Calculated properties

HfSiO4 (I41/amd), Y on Hf's site, charge 0, spin 1/2, about C1 symmetry, nucleus: O with 1 Si at 1.66 Å and 2 Hf at 2.20 to 2.28 Å, 2.31 Å from the atom with the most spin by HSE06 (remark: the defect's images may have set the spin's place) → ¹⁷O HFC principal value A<sub>ii</sub> (lowest in magnitude) 4.21 MHz, ¹⁷O HFC principal value A<sub>ii</sub> (second largest in magnitude) 5.53 MHz, ¹⁷O principal hyperfine coupling constant (largest in magnitude) -160 MHz, core spin-polarisation contribution to A<sub>iso</sub>(¹⁷O) 46.4 MHz